{"formula": "3C-silicon carbide", "case": "B interstitial (Bᵢ), defects of charge +1 at 1 × 10²⁰ cm⁻³, no scattering by free electrons or holes", "xc": "PBEsol (partly with r2SCAN force constants) + T-matrix and Boltzmann transport", "remark": "the same calculation in r2SCAN missed its lab check on dopants that give free carriers; the defect's scattering is probably a little low; may not be converged in the phonon mesh; from a small supercell, whose images affect the defect strongly", "lattice thermal conductivity (T = 300 K, boundary mean free path Λb = 20 nm) [W/(m K)]": 29.2, "lattice thermal conductivity (T = 300 K, boundary mean free path Λb = 100 nm) [W/(m K)]": 67.8, "lattice thermal conductivity (T = 300 K, boundary mean free path Λb = 1000 nm) [W/(m K)]": 143}
{"formula": "(101)-oriented titanium trialuminide surface", "sg": "I4/mmm", "case": "outer planes as cut: Al/Ti/Al/Al at depths of 0.0/0.9/1.8/2.6 Å, axes: 3.8 × 3.8 × 8.6 Å", "xc": "rev-vdW-DF2", "remark": "not checked against measurements", "γ_surf (at mid-range chemical potentials) [J m⁻²]": 2.27, "γ_surf (Al-poor limit) [J m⁻²]": 2.21, "γ_surf (Al-rich limit) [J m⁻²]": 2.34}